First-principles data

Zn6S3Se2Te in P3m1, neutral Se vacancy (site 2 of 2), 36-site supercell by HSE06 => average outward movement of the atoms coordinating the defect site -0.232 Å, max. displacement of host atoms 0.642 Å
Ga5Mn2, (100)-cut slab, thickness of about 9 Å, with substitution of the outermost Ga by Al by PBEsol => mean nearest-neighbour (NN) spacing 2.546 Å, out-of-plane distance between the outermost atoms 8.117 Å, separation between a replacement atom and the closest atom in the rest of the thin film 2.514 Å
CuNa2CsO2 in I4/mmm, neutral Cs vacancy, 30-site supercell by r2SCAN => average outward movement of the atoms coordinating the defect site -0.071 Å, max. displacement of host atoms 0.208 Å
Na3Cu3P2Se4S4 in P1 by r2SCAN => electron effective mass m* 0.32 m_e
Sc2SbAsO8 in P-1 by PBEsol => mh* (harmonic average over directions) 1.970 m_e, median photon energy of the optical transitions 7.924 eV, alloy formation enthalpy from the P21/c parent compounds ScSbO4 and ScAsO4 7.123 meV atom⁻¹
TeAsI in P21/m by HSE06+D3 => mean layer spacing 7.020 Å
ordered Mg0.5Cd0.25Hg0.25Te in P3m1, (11-20) slab, thickness t = 4.6 Å by PBEsol => surface formation energy 0.24 J m⁻²
ZnBr2 in P42/nmc, Ga substituting for Zn, 1 in 8 by r2SCAN+D3(BJ) => lattice parameter along the a axis 3.873 Å, length of lattice vector c 11.56 Å, doped-site bond distance d_avg, averaged over the 4 nearest neighbours 2.583 Å, atomic volume change ΔΩ/Ω0 2.066 %
PtCoFe in I4mm, (100) slab, thickness t = 6.7 Å by PBEsol => WF 4.62 eV
ThRaN2 in P6_3/mmc, neutral antisite Th on the Ra sublattice, 32-atom cell, μi = μi(pure element) by r2SCAN+D3(BJ)-ATM (remark: doubtful: it includes the strain energy of another functional's geometry) => formation energy E_f -1.28 eV
Ga2GeO5 in Cmcm by HSE06 => formation energy per atom -1.81 eV atom⁻¹
ordered In0.125Ga0.875P0.25As0.75 in Cmm2, neutral antisite As on the Ga sublattice (site 1 of 5), 32-atom cell, μi = μi(pure element) by HSE06 (remark: doubtful: it includes the strain energy of another functional's geometry) => formation energy E_f 2.61 eV
ZnAu3Y4 in Pmm2, neutral antisite Y on the Au sublattice (site 2 of 3), 32-atom cell, μi = μi(pure element) by SG4 (remark: doubtful: it includes the strain energy of another functional's geometry) => formation energy E_f 2.58 eV
MgCdAgCu in F222 by vdW-DF (remark: doubtful: it includes the strain energy of another functional's geometry) => alloy formation enthalpy from the I4/mmm parent compounds MgAg2Cu and MgCd2Cu -18.23 meV atom⁻¹
Al2GaNiPd2Hf3 in Amm2 by PET-OMat-S (machine-learned potential) => formation energy per atom -0.70 eV atom⁻¹
Sc5GeS4, (110)-cut slab, ≈12-Å-thick layer, film plane {210} in the underlying cubic frame, outermost Sc exchanged for In by HSEsol+SOC => mean density of states in a window of roughly ±0.2 eV centred on EF 0.169 states/eV per atom